NiAgCu2 in R3m | vdW-DF-cx | density of states within about 0.2 eV of the Fermi energy 0.552 states/eV per atom
Nb4VGa3 in I4/mcm, (101) slab, 11.1 Å film | HISS | density of states within about 0.2 eV of the Fermi energy 0.556 states/eV per atom
ZrIrAs in Imm2, (100) slab, 6.2 Å film | mBEEF | density of states within about 0.2 eV of the Fermi energy 0.440 states/eV per atom
Fe3Ir in Pmmn, (100) slab, 8.0 Å film | MS-PBEl | density of states within about 0.2 eV of the Fermi energy 1.250 states/eV per atom | spin polarization P close to the Fermi level -5.48 % | max. atomic spin moment m_s 2.610 Bohr magnetons
PdNi2Ge2 in Pm, (010) slab, 5.5 Å film | r2SCAN+rVV10 | density of states within about 0.2 eV of the Fermi energy 0.621 states/eV per atom
Nb4NiInC2 in P-6m2, (11-20) slab, 7.8 Å film | HISS | density of states within about 0.2 eV of the Fermi energy 0.330 states/eV per atom
Mo3CoNi2Si3 in Imm2 | r2SCAN+rVV10 | density of states within about 0.2 eV of the Fermi energy 0.788 states/eV per atom
Y2SnN in R-3m, (11-20) surface, 3.5 Å film | LDA | density of states within about 0.2 eV of the Fermi energy 0.444 states/eV per atom
TaReSi in P-62m, (10-10) slab, 5.9 Å film | r²SCAN | density of states within about 0.2 eV of the Fermi energy 0.753 states/eV per atom
Al in R-3m, (10-10) slab, 10.7 Å film | SCAN+rVV10 | density of states within about 0.2 eV of the Fermi energy 0.425 states/eV per atom
Sc5Au4In in P4/mmm, (101) surface, 9.9 Å film | r²SCAN | density of states within about 0.2 eV of the Fermi energy 0.804 states/eV per atom
CaYRh4Sn2 in P-6m2, (11-20) surface, 11.1 Å film | r2SCAN+SOC | density of states within about 0.2 eV of the Fermi energy 0.624 states/eV per atom
Zr2TiGe2 in P4/mbm, (101) surface, 11.6 Å film | r2SCAN+SOC | density of states within about 0.2 eV of the Fermi energy 0.909 states/eV per atom
CdSn2As2 in R-3m | r²SCAN | density of states within about 0.2 eV of the Fermi energy 0.270 states/eV per atom
Sc2NiGa, (110) film, about 9 Å thick (on the ordered crystal's own axes), with Co for the outermost Ni | r²SCAN | density of states within about 0.2 eV of the Fermi energy 0.761 states/eV per atom
Fe3Al2Si in P63/mmc, (10-10) slab, 12.4 Å film | HSE | density of states within about 0.2 eV of the Fermi energy 0.318 states/eV per atom | spin polarization P close to the Fermi level -18.83 % | max. atomic spin moment m_s 2.930 Bohr magnetons
Nb2VSi2 in P4/mbm | rev-vdW-DF2 | density of states within about 0.2 eV of the Fermi energy 0.752 states/eV per atom
Np2Ni2In in P4/mbm, (100) slab, 3.5 Å film | HSEsol (remark: not the ground state) | density of states within about 0.2 eV of the Fermi energy 0.498 states/eV per atom | spin polarization P close to the Fermi level 13.03 % | max. atomic spin moment m_s 3.642 Bohr magnetons
Ti2CoCu in Fm-3m, (110) slab, 4.2 Å film | vdW-DF3-opt2 | density of states within about 0.2 eV of the Fermi energy 1.323 states/eV per atom
Zr2AgAl2 in P4/mbm, (100) slab, 6.6 Å film | r²SCAN | density of states within about 0.2 eV of the Fermi energy 1.004 states/eV per atom
Hf4AlC2Te in P-6m2, (11-20) slab, 8.4 Å film | HSE | density of states within about 0.2 eV of the Fermi energy 0.415 states/eV per atom
BaNi2Ga2 in I4/mmm, (100) slab, 6.2 Å film | r²SCAN | density of states within about 0.2 eV of the Fermi energy 0.670 states/eV per atom
ZrPo in P63/mmc, (10-10) surface, 16.3 Å film | HSE | density of states within about 0.2 eV of the Fermi energy 0.482 states/eV per atom
Ti4AlSb in C2/m, (110) slab, 10.2 Å film | HSE | density of states within about 0.2 eV of the Fermi energy 0.737 states/eV per atom